Simulation summary

reaction Al(Me-amd)(CH3)* → Al(Me-amd)* + CH3* on Ru(10-11), Me-amd: N,N'-dimethylacetamidinate / r2SCAN+rVV10//rev-vdW-DF2 (remark: this method puts whole depositions too far uphill) / surface reaction energy ΔE, each adsorbate in its own cell -0.45 eV
the reaction PH2* → PH* + H* on Si-terminated CoSi2(111) / RPBE//rev-vdW-DF2 (remark: the barrier may be too low, as DFT didn't follow the whole path) / transition-state energy relative to the adsorbed reactant 0.51 eV